First-principles data

Q: What does HSE06-D3//r2SCAN+rVV10 give for Si(nPr)Cl3 adsorbed on amorphous SiO2 with 4.1 F per nm² (coverage 0.69 per nm², intact) (remark: not checked against measurements; one small patch, and a learned potential made the glass; the surface is metastable, as it has a lower form)?
A: The adsorption energy (negative if bound) is -0.73 eV.